ordered FeSe1.5S0.5 (space group Pm), absolute temperature 300 K
functional: r2SCAN
median phonon mean free path for heat conduction: 53 nm
median phonon group velocity (heat-carrying modes): 3.4 km/s
median lifetime of heat-carrying phonons: 15 ps

NiPtO3 (space group R-3), absolute temperature 300 K
functional: r²SCAN+U
median phonon mean free path for heat conduction: 130 nm
median phonon group velocity (heat-carrying modes): 2.9 km/s
median lifetime of heat-carrying phonons: 38 ps